PBE+D3+SOC predicts that Cd2SnGeO6 (space group R3, No. 146) ((0001)-plane biaxial strain: -0.5%) has an electron effective mass of 0.14 m_e.

AM05 gives ScGaAl2N4 (space group Cm, No. 8) an electron effective mass of 0.29 m_e.